Calculations on Fm-3m Yb(111) on P-3m1 Ge2Sb2Te5(0001) with r2SCAN+rVV10 yield a closest atomic contact across the interface of 2.99 Å and a potential step due to the interface dipole of -1.13 eV.
Calculations on a cubic nickel (100)/cubic strontium oxide (100) junction with r2SCAN+rVV10 (remark: this method failed a lab check: work of separation) yield an ideal work of separation (W$_{sep}$) of 1.31 J/m2.
Calculations on Fd-3m MgCu2(111) on Cmc21 Ge2ON2(110) with r2SCAN+rVV10 yield a closest atomic contact across the interface of 2.00 Å and a potential step due to the interface dipole of -0.79 eV.
With r2SCAN, we obtain for Hf2Ga on Ge(001) an interfacial energy per unit area (γ$_{int}$) of 0.17 J/m2.
With r2SCAN, we obtain for zirconium dodecaboride on a Ga$_2$AsP (001) substrate an interfacial energy per unit area (γ$_{int}$) of 1.50 J/m2.
Calculations on LaIn0.5Lu0.5O3/LaScO3 on LaScO3(001) with a dielectric-dependent hybrid with spin–orbit coupling (remark: this method failed a lab check: barrier for electrons) yield a ΔE$_c$ (LaScO$_3$ relative to LaIn$_{0.5}$Lu$_{0.5}$O$_3$) of -0.136 eV.
Calculations on the interface of gallium arsenide with AlAs$_{0.3125}$P$_{0.625}$Sb$_{0.0625}$, strained to GaAs (110) with HSE06 with spin–orbit coupling yield a ΔE$_c$ (AlAs$_{0.3125}$P$_{0.625}$Sb$_{0.0625}$ relative to GaAs) of -0.092 eV, a ΔE$_v$ (GaAs relative to AlAs$_{0.3125}$P$_{0.625}$Sb$_{0.0625}$) of 0.558 eV, a computed band gap of GaAs of 1.304 eV and a computed band gap of AlAs$_{0.3125}$P$_{0.625}$Sb$_{0.0625}$ of 1.770 eV.
With r2SCAN, we obtain for N in place of Si at the interface of CoSi2(001) on Si(001), with half a plane of Co (1.69×10¹⁴ per cm²) (remark: another sort of site lies lower; the contact is strongly strained; a lone dopant may differ; an idealized interface; this method failed its lab check) a relative energy of the interface interstitial (main interface site as zero) of -1.04 eV, an energy change on moving the impurity from the main interface site to the Co site in the bulk of CoSi$_2$ of 0.37 eV and an energy change on moving the impurity from the main interface site to the Si site in the bulk of CoSi$_2$ of 2.99 eV.
Calculations on the tetragonal tungsten disilicide (110)/orthorhombic dicesium trisulfide (110) interface with r2SCAN+rVV10 with HSE06 band edges (remark: this method failed a lab check: a barrier's change between two metals on one substrate) yield a Schottky barrier height for electrons of 1.20 eV and a Schottky barrier height for holes of 1.22 eV.
With r2SCAN+rVV10 with HSE06 band edges, we obtain for rhombohedral perovskite-type lanthanum aluminate (10$\bar{1}$0) with an iridium (111) overlayer a Schottky barrier height for electrons of 2.55 eV.
Calculations on the tetragonal PaAs$_2$ (001)/tetragonal Ga$_2$AsP (001) [zincblende (100)] interface with r2SCAN+rVV10 with HSE06 band edges (remark: this method failed a lab check: a barrier's change between two metals on one substrate) yield a Schottky barrier height for electrons of 1.49 eV and a Schottky barrier height for holes of 0.27 eV.
Calculations on a tetragonal zinc tin arsenide (110)/tetragonal AlInP$_2$ (112) [zincblende (110)] junction, fit 3 with r2SCAN+rVV10 yield an ideal work of adhesion of 1.74 J/m2, a minimum atom–atom separation across the interface of 2.33 Å and an interface dipole barrier of 0.00 eV.
With r2SCAN, we obtain for antimony on a cadmium selenide (0001) substrate an interfacial energy per unit area (γ$_{int}$) of 0.38 J/m2.
Calculations on the tetragonal BST50 (100) [perovskite (110)]/tetragonal AlInP$_2$ (112) [zincblende (110)] interface with r2SCAN+rVV10 with HSE06 band edges yield a ΔE$_v$ (BaSrTi$_2$O$_6$ relative to AlInP$_2$) of -3.09 eV and a ΔE$_c$ (BaSrTi$_2$O$_6$ relative to AlInP$_2$) of -1.97 eV.
With r2SCAN+rVV10 with HSE06 band edges, we obtain for the hexagonal gallium nitride (11$\bar{2}$0)/rhombohedral cadmium cyanamide (01$\bar{1}$2) interface a ΔE$_v$ (GaN relative to CdCN$_2$) of -0.25 eV and a ΔE$_c$ (GaN relative to CdCN$_2$) of -0.65 eV.
With r2SCAN+rVV10, we obtain for an orthorhombic Cu$_2$SnTe$_3$ (010)/tetragonal zirconium silicate (100) junction (remark: this method failed a lab check: work of separation) an ideal work of separation (W$_{sep}$) of 0.51 J/m2.
With r2SCAN+rVV10 with HSE06 band edges, we obtain for the cubic LaPb$_3$ (111)/cubic germanium (111) interface (remark: this method failed a lab check: a barrier's change between two metals on one substrate) a Schottky barrier height for electrons of 0.54 eV and a Schottky barrier height for holes of 0.13 eV.
With HSE06, we obtain for P-4m2 AlGaAs2(001) [zincblende (100)] on I-42d ZnSiAs2(100), fit 4 (remark: not checked against measurements) a ΔE$_v$ (AlGaAs$_2$ relative to ZnSiAs$_2$) of -0.10 eV and a ΔE$_c$ (AlGaAs$_2$ relative to ZnSiAs$_2$) of -0.03 eV.
With r2SCAN+rVV10 with HSE06 band edges, we obtain for the Mo$_{0.25}$W$_{0.75}$S$_2$/tungsten ditelluride vdW heterojunction (remark: this method failed a lab check: barrier for holes) a ΔE$_v$ (WTe$_2$ relative to Mo$_{0.25}$W$_{0.75}$S$_2$) of 1.189 eV.
Calculations on crystalline Mo$_3$Pd on an a-Al$_2$O$_3$ substrate, with 7 O/nm² at the interface with r2SCAN with HSE06 band edges (remark: a learned potential made the glass; doubtful) yield a Schottky barrier height for holes of 3.362 eV.
Calculations on CoSi2 on F-terminated diamond(110) with r2SCAN yield an interfacial energy per unit area (γ$_{int}$) of -1.99 J/m2.
With HSE06 with spin–orbit coupling, we obtain for the interface of aluminum arsenide with GaAs$_{0.875}$P$_{0.125}$, strained to GaAs (001) a ΔE$_c$ (GaAs$_{0.875}$P$_{0.125}$ relative to AlAs) of -0.017 eV, a ΔE$_v$ (AlAs relative to GaAs$_{0.875}$P$_{0.125}$) of -0.554 eV, a computed band gap of AlAs of 1.971 eV and a computed band gap of GaAs$_{0.875}$P$_{0.125}$ of 1.401 eV.
With r2SCAN+rVV10, we obtain for a cubic titanium nitride (100)/orthorhombic germanium selenide (100) junction (remark: this method failed a lab check: work of separation) an ideal work of separation (W$_{sep}$) of 0.81 J/m2.
Calculations on an a-Si$_{0.8}$B$_{0.2}$O$_{1.9}$ gate dielectric on gallium nitride with r2SCAN with hybrid band edges (remark: a learned potential made the glass) yield a ΔE$_v$ (barrier for holes) of 2.757 eV.
Calculations on YRh$_5$ on a zinc oxide (0001) substrate with r2SCAN with HSE06 band edges (remark: this method failed its lab check) yield a Schottky barrier height for electrons of -0.56 eV and a Schottky barrier height for holes of 3.06 eV.
With r2SCAN, we obtain for crystalline V on amorphous Al2O3 with 2 O/nm² between them (remark: a learned potential made the glass; this method failed its lab check) a WF_eff of 3.817 eV.
With r2SCAN+rVV10 with HSE06 band edges, we obtain for the cubic cesium auride (110)/hexagonal cadmium sulfide (11$\bar{2}$0) interface a ΔE$_v$ (CsAu relative to CdS) of 1.46 eV and a ΔE$_c$ (CsAu relative to CdS) of 0.33 eV.
Calculations on a tetragonal ditantalum boride (001)/cubic nickel oxide (100) junction with r2SCAN+rVV10 yield a closest atomic contact across the interface of 2.11 Å and a potential step due to the interface dipole of 1.54 eV.
Calculations on substitutional Sn on the Si site at the Sc$_3$Si$_5$(11$\bar{2}$0)/Si(001) interface (sheet concentration of 1.12×10¹⁴ atoms/cm²) with HSE06 (remark: an idealized interface; the same calculation in r2SCAN failed its lab check) yield an E(Si site, interior of Si) − E(main interface site) of 0.64 eV, an E(Si site, 3rd atomic layer of Si) − E(main interface site) of 0.44 eV, an E(Si site, 1st atomic layer of Si) − E(main interface site) of 0.00 eV and an energy change on moving the impurity from the main interface site to the Si site in the bulk of Sc$_3$Si$_5$ of 0.49 eV.
With r2SCAN+rVV10, we obtain for a cubic vanadium (110)/cubic bismuth germanate (110) junction a closest atomic contact across the interface of 1.85 Å and a potential step due to the interface dipole of 0.48 eV.
With r2SCAN+rVV10, we obtain for I4/mmm MoSi2(101) on R-3c Ba3W2O9(11-20) (remark: this method failed a lab check: work of separation) an ideal work of separation (W$_{sep}$) of 0.67 J/m2.
With r2SCAN with HSE06 band edges, we obtain for crystalline MoNbN$_2$ on an a-HfSiO$_4$ substrate, with 7 O/nm² at the interface (remark: a learned potential made the glass; doubtful) a Schottky barrier height for holes of 2.628 eV.